DFT results

At the LAK on r2SCAN geometries level, an In atom (bonded to 5 O; 3.79 Å from the defect) at an O vacancy (charge 0; the missing O was bonded to 2 In and 2 Zn; nearest metals In at 1.5 Å, Zn at 1.9 Å, Zn at 2.4 Å, In at 2.5 Å and Zn at 2.9 Å) in amorphous indium-zinc oxide (1:2 In:Zn) (remark: such values missed their lab check, which had only other elements; a learned potential made the glass; includes a lasting rearrangement of the glass) shows a quadrupole coupling constant C_Q of ¹¹⁵In of -220 MHz.
According to HSE06 (partly with r2SCAN force constants) + T-matrix and Boltzmann transport, Cr on Ga's site in ZnInGaO4 [R3m] (ordered model, charge +1, 2 unpaired electrons, no free-carrier scattering, 1e20 defects/cm³) (remark: the same calculation in r2SCAN missed its lab check on dopants that give free carriers; the defect's scattering is probably a little low; leaves out scattering by the defect's spin or reorientation; the real, disordered material conducts heat much less well) has a lattice thermal conductivity along the c axis at 300 K of 17.4 W/m·K.
According to r2SCAN ΔSCF on HSE06 geometries, an added Al atom (bonded to 4 O at 1.83 to 1.96 Å and 1 Si at 2.53 Å; 1.5 Å into the orthorhombic Hf0.5Zr0.5O2 from the interface) at an O vacancy with 2 Al in place of Hf and Zr beside it (charge -2; 1.0 Å into the orthorhombic Hf0.5Zr0.5O2 from the interface) in a stack of orthorhombic Hf0.5Zr0.5O2(100) slab supported on non-crystalline SiO2 (remark: atoms' shifts narrowly missed their lab check; one small model of the interface; the alloy is an ordered stand-in) has a core-level Al 2p binding energy (from the valence band maximum of orthorhombic Hf0.5Zr0.5O2, calibrated to one measured line) of 71.35 eV.
According to r2SCAN+rVV10//rev-vdW-DF2, the reaction Ni(CH2CHCH2)* → Ni* + CH2CHCH2* on Si-terminated NiSi2(111) precovered with 15.6 Ni per nm² (slab area 1.15 × 10⁻¹⁴ cm² per cell) (remark: this method puts whole depositions too far uphill) has a reaction energy with each species adsorbed separately of 0.58 eV.
At the r2SCAN+rVV10//rev-vdW-DF2 level, the dissociation of adsorbed CH3CH2I into adsorbed CH3CHI and H on N(CH3)2-precovered Mo(110) (4.5 N(CH3)2 per nm²) (slab area 1.12 × 10⁻¹⁴ cm² per cell) (remark: the same calculation in rev-vdW-DF2 missed its lab check on clean surfaces' barriers; the program warned about an electronic state; the layer rearranges into a higher form than its reference, and a lower one may exist; a reactant or product has no intact minimum; further bonds break past the saddle) shows an activation energy from the adsorbed reactant of 1.86 eV.
At the harmonic transition-state theory on rev-vdW-DF2 level, the reaction Ni(CH2CHCH2)(Cp)* → Ni(CH2CHCH2)* + (Cp)* on Ni/Si-terminated NiSi(111) precovered with 7.8 Ni per nm² (slab area 1.16 × 10⁻¹⁴ cm² per cell) (remark: this method missed its lab check on clean surfaces' barriers; an adsorbed state may be short-lived; only an estimate, as no saddle converged; may be too fast, as any rise to the separated fragments isn't counted) shows a log₁₀ of the forward rate constant kf (s⁻¹) at 200 °C of 12.2, a log₁₀ of the forward rate constant kf (s⁻¹) at 300 °C of 12.4 and a log₁₀ of the forward rate constant kf (s⁻¹) at 400 °C of 12.5.
At the LAK on r2SCAN geometries level, BAs (F-43m) with Te on 3.12% of the As sites (1.1×10²¹ cm⁻³) (periodic array of neutral dopants, at the undoped r2SCAN lattice, no spin-orbit coupling) (remark: the same calculation in HSE06 missed its lab check) shows a calculated Eg(doped) − Eg(undoped), taken between host-like band edges of -0.048 eV.
According to harmonic transition-state theory on rev-vdW-DF2, the reaction Al(iPr-amd)Cl2* → Al(iPr-amd)Cl* + Cl* on Al/Cu-terminated η2-CuAl(001) (axes b < c < a) (iPr-amd: N,N'-diisopropylacetamidinate) (remark: this method missed its lab check on barriers) has a log₁₀ of the forward rate constant kf (s⁻¹) at 200 °C of 12.3, a log₁₀ of the forward rate constant kf (s⁻¹) at 300 °C of 12.4, a log₁₀ of the forward rate constant kf (s⁻¹) at 400 °C of 12.4, a log10 of the reverse rate constant in s⁻¹ at 300 °C, per site at unit coverages of 8.9 and a log10 of the reaction probability per gas-surface collision at 300 °C of 0.0.
According to optB88-vdW//rev-vdW-DF2, Al(Me-amd)(C2H5)2 adsorbed on Al/Sc-terminated Al3Sc(111) (Me-amd: N,N'-dimethylacetamidinate) (remark: the same calculation in rev-vdW-DF2 missed its lab check on binding energies) has a harmonic Gibbs free energy of adsorption at 10 Pa and 200 °C of 0.13 eV.
At the r²SCAN level, interstitial H in amorphous SnO2 (charge +1, as a hydroxyl whose O is bonded to Sn at 2.05 Å, Sn at 2.06 Å, with the next O 1.76 Å from H) (remark: a learned potential made the glass; this method's wavenumbers just missed their lab check) shows a harmonic O-H stretching frequency of 3097 cm-1, a d(O–H) of 1.000 angstrom and a H Bader charge of 0.64 e.
According to HSE06 on r2SCAN geometries, an O atom (bonded to 2 In and 2 Zn; 3.31 Å from the defect) at an O vacancy (charge 0; the missing O was bonded to 1 In and 2 Ga; nearest metals Ga at 1.5 Å, In at 1.9 Å, Ga at 2.2 Å, Ga at 3.4 Å and Ga at 3.5 Å) in amorphous In-Ga-Zn oxide (In:Ga:Zn = 3:2:1) (remark: such values missed their lab check; a learned potential made the glass) has a C_Q (e²qQ/h) of ¹⁷O of -2.88 MHz.
At the DD-r2SCAN level, Mg on Si's site next to Mg on Si's site in 4H-SiC [P63mc] (on the hexagonal site of Si and the quasi-cubic site of Si, net spin 5 μB at charge +1 and 4 μB at charge 0, in a metastable form at charge 0) (remark: the spin is unsure) shows a generalised configuration coordinate offset ΔQ between the +1 and 0 charge states of 0.72 amu^½ Å and a peak atomic displacement for the +1/0 charge-state pair of 0.06 angstrom.